DFT results

Compound & Symmetry & System & Method & Remark & E_vac − E_VBM [eV] \\
\hline
SrRuFeO6(11-20) surface & #149 & film 10.1 angstroms in thickness & hybrid DFT (HSE06) & - & 7.04 \\
cadmium germanium nitride (CdGeN2) & #122 & (110)-oriented surface, film 5.2 angstroms in thickness & PBEsol+D3(BJ) & - & 5.50 \\
sodium gallate (NaGaO2) & #122 & (110)-oriented surface, film 3.7 angstroms in thickness & hybrid DFT (HSE06) & - & 6.40 \\
Mo2SSeTe2 & #8 & isolated sheet, 3-layer stack & DFT (r2SCAN) & doubtful & 5.24 \\
ordered CdS0.5Te0.5(010) surface & #26 & film 7.5 angstroms in thickness & DFT (LDA) & - & 5.40 \\
Sn2Ge3Se4Te(010) surface & #8 & film 8.2 angstroms in thickness & DFT (LDA) & - & 4.86 \\
Sc2InN3(100) surface & #129 & film 9.6 angstroms in thickness & hybrid DFT (HSE06) & - & 3.97 \\
Na3LiWO5(001) surface & #2 & film 14.1 angstroms in thickness & DFT (r2SCAN) & - & 4.97 \\
TiMo2SiC4 & P3m1 & (11-20) surface, 8.3 Å film & EV93 & - & 3.70 \\
MgBe2N2(10-11) surface & #164 & film 9.1 angstroms in thickness & HISS & - & 5.05 \\
Sn2Ge3S2Se3(010) surface & #8 & film 7.9 angstroms in thickness & DFT-PBEsol & - & 4.72 \\
Zr2Sn2S7Se & Pm & sheet, 2 layers & r2SCAN+rVV10 & doubtful & 6.77 \\